* Ta2Li intermetallic (P2_1/m), at 15 GPa: DFT-r2SCAN density of states within about 0.2 eV of the Fermi level 0.768 states/eV per atom